According to r2SCAN+rVV10, a Ti atom (bonded to 4 Cl, and to O of the surface) of intact adsorbed TiCl4 on hydroxylated monoclinic HfO2(-111), with 2.3 terminal OH and 2.3 bridging OH per nm² (coverage 0.76 per nm²) (remark: a bond of the surface opens) has a length of the shortest titanium–chlorine bond of 2.26 angstrom, a d_max(Ti–Cl) of 2.51 angstrom, a Ti–O(surf) bond length of 1.75 angstrom and a vertical distance above the highest heavy atom of the adsorbate-free surface of 1.0 angstrom.
At the r2SCAN+rVV10 level, a Ti atom (bonded to 4 Cl, and to O of the surface) of intact adsorbed TiCl4 on OH-terminated amorphous InGaZnO4 (6.9 OH nm⁻²) (adsorption density 0.86 nm⁻²) (remark: one small patch, and a learned potential made the glass; the surface is metastable, as it has a lower form; a bond of the surface opens) shows a length of the shortest titanium–chlorine bond of 2.27 angstrom, a d_max(Ti–Cl) of 2.49 angstrom, a Ti–O(surf) bond length of 1.69 angstrom and a vertical distance above the highest heavy atom of the adsorbate-free surface of 1.0 angstrom.